interstitial H in the near-interface region of a pseudomorphic Al0.25Ga0.75As/GaAs(001) heterostructure (in the GaAs, 7.0 Å from interface 2, relaxed at charge +1 with bonds to 1 As + 1 Ga and at charge -1 with bonds to 1 Ga) was studied in HSE06 (remark: one site in one model; a metastable level; this method missed its lab check), where its vertical level above valence band of GaAs (charge +1 to 0) equals 1.47 eV, its relaxation energy after the vertical transition (charge +1 to 0) equals 0.24 eV, its vertical level above valence band of GaAs (charge 0 to +1) equals 0.88 eV, its relaxation energy after the vertical transition (charge 0 to +1) equals 0.36 eV and its mass-weighted displacement ΔQ between the charge states (+1/0) equals 2.9 amu^½ Å.

Within HSE06, Ga substituting for As near the interface of HfO2 on GaAs(110) (3.1 Å into the GaAs from interface 1, the upper (110) face of GaAs against HfO2, site bonded to 4 Ga) (remark: one site in one model; a metastable level; this method missed its lab check) is found to have a vertical level above valence band of GaAs (charge +1 to 0) of 0.45 eV, a relaxation energy after the vertical transition (charge +1 to 0) of 0.32 eV, a vertical level above valence band of GaAs (charge 0 to +1) of -0.14 eV, a relaxation energy after the vertical transition (charge 0 to +1) of 0.27 eV and a mass-weighted displacement ΔQ between the charge states (+1/0) of 3.0 amu^½ Å.